Computed values

MACE-MPA-0 (machine-learned potential) gives triclinic Ag3 Cl16 I2 K3 Os3 [P1] (dopants far apart) a pair binding energy (negative = bound) of -0.037 eV.
HSE06 predicts that triclinic Au4 Ga1 Pt2 Sn5 [P1] (dopants far apart) (remark: doubtful: it includes the strain energy of another functional's geometry) has a pair binding energy (negative = bound) of -0.005 eV.
PET-OMat-S (machine-learned potential) gives tetragonal Be7 Cu8 Fe1 [I4/mmm] (pair in the close arrangement) a pair binding energy (negative = bound) of -0.313 eV.
r2SCAN gives Ga7NiSb8 [P-4m2] (far pair) (remark: doubtful) a pair binding energy (negative = bound) of 0.145 eV.
PBEsol predicts that monoclinic Ac4 Mg2 N1 Ni2 O11 [Pm] (pair in the close arrangement) (remark: doubtful: the reference from which the result counts may be unsound) has a pair binding energy (negative = bound) of -2.344 eV.
r2SCAN predicts that monoclinic Ag4 Ge2 Hg2 P1 S7 [C2] (pair in the middle configuration) has a pair binding energy (negative = bound) of -0.002 eV.
PBEsol predicts that triclinic Cd2 Zn25 [P1] (pair in the middle configuration) (remark: doubtful: the reference from which the result counts may be unsound) has a pair binding energy (negative = bound) of -0.065 eV.
r2SCAN predicts that monoclinic As9 Ga3 La6 Pt2 Rh10 [C2] (pair in the close arrangement) (remark: doubtful: the cells may differ in a second way, such as a distortion that only some of them made, so their differences needn't come from the stated change) has a pair binding energy (negative = bound) of -0.305 eV.
r2SCAN-L predicts that tetragonal Bi2 Mg10 Ni1 Rh7 [I4/mmm] (dopants far apart) (remark: doubtful: it includes the strain energy of another functional's geometry) has a pair binding energy (negative = bound) of 0.004 eV.
HSE06 predicts that orthorhombic In3 Pd1 Ti2 Zr10 [Pmm2] (pair in the close arrangement) (remark: doubtful: it includes the strain energy of another functional's geometry) has a pair binding energy (negative = bound) of -0.077 eV.
PBEsol gives Ti11PbAu4 [I41/amd] (far pair) (remark: doubtful) a pair binding energy (negative = bound) of -0.162 eV.
MACE-MPA-0 (machine-learned potential) predicts that trigonal Ge1 Se11 Ta6 [P3] (dopants far apart) (remark: doubtful: it includes the strain energy of another functional's geometry) has a pair binding energy (negative = bound) of -1.210 eV.
MACE-MPA-0 (machine-learned potential) gives triclinic Al1 As7 Ga7 Si1 [P1] (pair in the close arrangement) a pair binding energy (negative = bound) of 0.116 eV.
OFR2 predicts that monoclinic Ir1 Pd4 Pt5 Si5 [C2] (pair in the close arrangement) (remark: doubtful: it includes the strain energy of another functional's geometry) has a pair binding energy (negative = bound) of -0.070 eV.
EAM (force field) gives monoclinic Au1 Co7 Fe2 Ti2 [Cm] (pair in the close arrangement) a pair binding energy (negative = bound) of 0.086 eV.
CHGNet 0.3.0 (machine-learned potential) gives trigonal C8 Nb10 Sc1 Ta5 [P3m1] (pair in the middle configuration) a pair binding energy (negative = bound) of 0.022 eV.
PBEsol predicts that Hf2Nb16C15 [P1] (far pair) (remark: doubtful: the reference from which the result counts may be unsound) has a pair binding energy (negative = bound) of 0.124 eV.
HSE06+D3(BJ) gives rhombohedral Bi8 Cl1 Se5 [R-3m] (dopants far apart) (remark: doubtful: it includes the strain energy of another functional's geometry) a pair binding energy (negative = bound) of 0.204 eV.
PBEsol predicts that triclinic Al2 Ga19 Ir6 Sc3 [P1] (pair in the middle configuration) (remark: doubtful: the cells may differ in a second way, such as a distortion that only some of them made, so their differences needn't come from the stated change) has a pair binding energy (negative = bound) of -0.300 eV.
LDA predicts that an atomically thin sheet of As1 Ge9 S9 Se8 (dopants far apart) (remark: doubtful: it includes the strain energy of another functional's geometry) has a pair binding energy (negative = bound) of -0.859 eV.
r2SCAN predicts that orthorhombic Nb2 Pt1 Rh5 [Fmm2] (pair in the close arrangement) has a pair binding energy (negative = bound) of 0.101 eV.
PBEsol0 predicts that monoclinic As1 O7 Sr3 V2 [Cm] (pair in the close arrangement) (remark: doubtful: it includes the strain energy of another functional's geometry) has a pair binding energy (negative = bound) of -3.002 eV.
r2SCAN+D3(BJ)-ATM predicts that monoclinic Ag5 Cd1 Sr6 Y3 [C2/m] (dopants far apart) (remark: doubtful: it includes the strain energy of another functional's geometry) has a pair binding energy (negative = bound) of -0.015 eV.
MS-B86bl gives triclinic Al2 Mg3 Pb10 S15 [P1] (pair in the close arrangement) (remark: doubtful: it includes the strain energy of another functional's geometry) a pair binding energy (negative = bound) of -0.481 eV.